DFT results

[r2SCAN+rVV10] ordered Rb0.5K0.5Te (P-62m): computed VBM–CBM gap = 0.5 eV
[DD-RSH-CAM with spin-orbit coupling] ordered InSe0.25S0.75 (Pm): computed VBM–CBM gap = 1.8 eV
[r2SCAN+rVV10] ordered K0.5Na0.5LiMgSiS4 (P-4): computed VBM–CBM gap = 3.8 eV
[r2SCAN] Ti-Nb-Al compound Ti3Nb2Al (Cmmm): computed VBM–CBM gap = 0.0 eV
[r2SCANh] MgGa2SiAs4 (I-42m): computed VBM–CBM gap = 1.7 eV
[G0W0 with spin-orbit coupling] In7As5S3 (Cm): computed VBM–CBM gap = 1.0 eV
[HSE06] ReAsS (Pmn21): computed VBM–CBM gap = 0.0 eV
[HSE06] TlInS2-II (R-3m): computed VBM–CBM gap = 1.2 eV; vs lab value: TlInS2 (C2/c): band gap = 2.2 eV (indirect)
[HSE06] PbSiF6 (C2/c): computed VBM–CBM gap = 7.5 eV
[HSE06] CaSiTeO6 (P312): computed VBM–CBM gap = 5.6 eV
[HSE06] InAlSe3 (indium aluminum selenide) (Cmc21): computed VBM–CBM gap = 1.8 eV
[HSE06] Be2Si3CN4 (C2): computed VBM–CBM gap = 3.8 eV